DFT results

RPBE on r2SCAN+rVV10 geometries predicts that lone copper atom on a free-standing one-layer 1H-MoS₂ membrane with one missing S atom in the top face (remark: not checked against measurements) has an Eb(top→bottom) through the sheet, referenced to the landing site of 5.24 eV and an Ea for penetration of the sheet from below, from the landing site of 4.23 eV.
HSE06+rVV10 on r2SCAN+rVV10 geometries predicts that one Rh atom on a free-standing octahedral (1T) PtSe₂ monolayer missing one Se atom from the upper face and a nearest Se atom from the lower face (remark: not checked against measurements; leaving the opening costs more) has a penetration barrier through the sheet from the landing site of 1.60 eV.
rev-vdW-DF2 on r2SCAN+rVV10 geometries predicts that a single Ni adatom on freestanding graphene with a four-atom hole (one C and its three neighbours) passivated by one H per rim atom (6 rim atoms) (remark: not checked against measurements; leaving the opening costs more) has a penetration barrier through the sheet from the landing site of 0.54 eV.
rev-vdW-DF2 on r2SCAN+rVV10 geometries gives single Sb adatom on a free-standing pristine 1H-WSe₂ monolayer (remark: not checked against measurements; assumes that the spin changes freely) a penetration barrier through the sheet from the landing site of 5.13 eV.
rev-vdW-DF2 on r2SCAN+rVV10 geometries gives one W atom on free-standing graphene with a divacancy rebuilt as three pentagons and three heptagons (remark: not checked against measurements; assumes that the spin changes freely) a penetration barrier through the sheet from the landing site of 2.72 eV.
rev-vdW-DF2 gives lone bismuth atom on a free-standing one-layer 1H-TaS₂ membrane with one missing S atom in the top face (remark: not checked against measurements) an Eb(top→bottom) through the sheet, referenced to the landing site of 4.93 eV and an Ea for penetration of the sheet from below, from the landing site of 3.76 eV.
HSE06+rVV10 on r2SCAN+rVV10 geometries predicts that single Mn adatom on a free-standing pristine 1H-WS₂ monolayer (remark: not checked against measurements; assumes that the spin changes freely) has a penetration barrier through the sheet from the landing site of 3.36 eV.
HSE06+rVV10 on r2SCAN+rVV10 geometries gives one Fe atom on a free-standing 1H-MoTe₂ sheet with an O impurity on one Te site of the upper surface (remark: not checked against measurements; a trap on the path costs more to leave; from below, a trap on the path costs more to leave; assumes that the spin changes freely) an Eb(top→bottom) through the sheet, referenced to the landing site of 1.25 eV and an Ea for penetration of the sheet from below, from the landing site of 0.87 eV.
HSE06+rVV10 on r2SCAN+rVV10 geometries gives a lone Ir atom on free-standing graphene with a single C vacancy, strained by +2% biaxially (remark: not checked against measurements; the saddle is unconfirmed; leaving the opening costs more) a penetration barrier through the sheet from the landing site of 2.60 eV.
rev-vdW-DF2 on r2SCAN+rVV10 geometries gives one Ag atom on defect-free freestanding single-layer 1T-PtS₂ (remark: not checked against measurements; the highest hop lies on one face, not in the crossing) a penetration barrier through the sheet from the landing site of 2.91 eV.
RPBE on r2SCAN+rVV10 geometries gives one Co atom on free-standing monolayer 1T-HfSe2 with two Se vacancies, one in each face and as close as they can be (remark: not checked against measurements; the empty opening is metastable; leaving the opening costs more) a penetration barrier through the sheet from the landing site of 1.35 eV.
RPBE on r2SCAN+rVV10 geometries gives V adatom on free-standing 1H-MoS₂ monolayer with a θ = 21.8° 5-7 tilt GB featuring S-S bonds (remark: not checked against measurements; a trap on the path costs more to leave; leaving the opening costs more) a penetration barrier through the sheet from the landing site of 0.01 eV.
r2SCAN+rVV10 gives one Sr atom on free-standing monolayer h-BN with a single N vacancy (remark: not checked against measurements) an Eb(top→bottom) through the sheet, referenced to the landing site of 6.05 eV and an Ea for penetration of the sheet from below, from the landing site of 6.05 eV.
rev-vdW-DF2 on r2SCAN+rVV10 geometries predicts that lone tantalum atom on a free-standing one-layer 1H-MoSe₂ membrane with one missing Se atom in the top face (remark: not checked against measurements; the path crosses beside the opening; from below, a trap on the path costs more to leave; assumes that the spin changes freely) has an Eb(top→bottom) through the sheet, referenced to the landing site of 4.49 eV.
rev-vdW-DF2 on r2SCAN+rVV10 geometries gives one Cs atom on defect-free freestanding single-layer 1T-TiS₂ (remark: not checked against measurements) a penetration barrier through the sheet from the landing site of 7.52 eV.
r2SCAN+rVV10 gives one Pt atom on free-standing graphene with a divacancy whose 4 rim atoms are alternately substituted by N and O (remark: not checked against measurements; a trap on the path costs more to leave; leaving the opening costs more; this method shows no barrier at that structure) a penetration barrier through the sheet from the landing site of -0.04 eV.
HSE06-D3(BJ) on r2SCAN+rVV10 geometries predicts that Br/h-BN (one atom on a free-standing monolayer with a single B vacancy) (remark: r2SCAN+rVV10 missed the one such barrier measured; the atom probably desorbs more easily than it passes; partly strain, at r2SCAN+rVV10's lattice constant) has a penetration barrier through the sheet from the landing site of 2.56 eV.
HSE06+rVV10 on r2SCAN+rVV10 geometries predicts that one Li atom on free-standing monolayer 1H-MoS2 with two neighbouring empty S columns (remark: not checked against measurements) has a penetration barrier through the sheet from the landing site of 2.19 eV.
HSE06+rVV10 on r2SCAN+rVV10 geometries gives one Ru atom on a free-standing octahedral (1T) SnS₂ monolayer missing one S atom from the upper face and a nearest S atom from the lower face (remark: not checked against measurements) a penetration barrier through the sheet from the landing site of 1.90 eV.
r2SCAN+rVV10 gives one Ir atom on a free-standing 1H-WSe₂ sheet with an O impurity on one Se site of the upper surface (remark: not checked against measurements; the saddle is unconfirmed; a trap on the path costs more to leave; from below, a trap on the path costs more to leave) an Eb(top→bottom) through the sheet, referenced to the landing site of 1.33 eV and an Ea for penetration of the sheet from below, from the landing site of 1.59 eV.
r2SCAN+rVV10 predicts that one Nb atom on free-standing pristine monolayer 1T-SnS2 (remark: not checked against measurements; may not be converged; a trap on the path costs more to leave; assumes that the spin changes freely) has a penetration barrier through the sheet from the landing site of 1.82 eV.
r2SCAN+rVV10 predicts that isolated W atom on free-standing monolayer 1H-MoS₂ stretched biaxially by 6%, with two closest-spaced S vacancies on opposite faces (remark: not checked against measurements) has a penetration barrier through the sheet from the landing site of 1.23 eV.
r2SCAN+rVV10 predicts that one Cd atom on free-standing graphene with a trivacancy (remark: not checked against measurements; a trap on the path costs more to leave; leaving the opening costs more) has a penetration barrier through the sheet from the landing site of 0.09 eV.
HSE06+rVV10 on r2SCAN+rVV10 geometries predicts that Bi on free-standing graphene with an N_4 divacancy (N substituting rim carbons) (remark: not checked against measurements) has a penetration barrier through the sheet from the landing site of 3.88 eV.
HSE06+rVV10 on r2SCAN+rVV10 geometries gives one Mo atom on a free-standing octahedral (1T) HfSe₂ monolayer missing one Se atom from the upper face and a nearest Se atom from the lower face (remark: not checked against measurements; may not be converged; the empty opening is metastable) a penetration barrier through the sheet from the landing site of 1.05 eV.
rev-vdW-DF2 on r2SCAN+rVV10 geometries predicts that one W atom on free-standing monolayer 1T-TiS2 with one S vacancy in the upper face (remark: not checked against measurements; a lower path may be missing; a trap on the path costs more to leave; from below, a trap on the path costs more to leave; the highest hop lies on one face, not in the crossing) has an Eb(top→bottom) through the sheet, referenced to the landing site of 0.85 eV and an Ea for penetration of the sheet from below, from the landing site of 1.34 eV.
r2SCAN+rVV10 gives one Cr atom on free-standing graphene with a six-atom hole (one ring) (remark: not checked against measurements; the atom falls into the opening, which then holds it; leaving the opening costs more) a penetration barrier through the sheet from the landing site of 0.00 eV.
r2SCAN+rVV10 gives a single Ti adatom on freestanding graphene with a four-atom hole (one C and its three neighbours) passivated by one H per rim atom (6 rim atoms) (remark: not checked against measurements; leaving the opening costs more) a penetration barrier through the sheet from the landing site of 0.09 eV and a through-plane migration barrier across the sheet from the deepest site of 0.19 eV.
HSE06+rVV10 on r2SCAN+rVV10 geometries predicts that one Na atom on a free-standing trigonal-prismatic (1H) MoSe₂ monolayer with two adjacent Se top-bottom pairs missing (remark: not checked against measurements) has a penetration barrier through the sheet from the landing site of 1.59 eV.
rev-vdW-DF2 predicts that lone manganese atom on a free-standing one-layer 1H-TaS₂ membrane with one missing S atom in the top face (remark: not checked against measurements; assumes that the spin changes freely) has an Eb(top→bottom) through the sheet, referenced to the landing site of 2.06 eV and an Ea for penetration of the sheet from below, from the landing site of 2.26 eV.
rev-vdW-DF2 on r2SCAN+rVV10 geometries gives an isolated S atom on suspended pristine monolayer h-BN (remark: r2SCAN+rVV10 missed the one such barrier measured; bonds of the sheet break open; the atom probably desorbs more easily than it passes; partly strain, at r2SCAN+rVV10's lattice constant) a penetration barrier through the sheet from the landing site of 6.26 eV.
r2SCAN+rVV10 predicts that one Ni atom on free-standing monolayer 1H-MoSe2 with O in place of one Se of the upper face (remark: not checked against measurements; the path crosses beside the opening; a trap on the path costs more to leave) has an Eb(top→bottom) through the sheet, referenced to the landing site of 0.95 eV and an Ea for penetration of the sheet from below, from the landing site of 1.28 eV.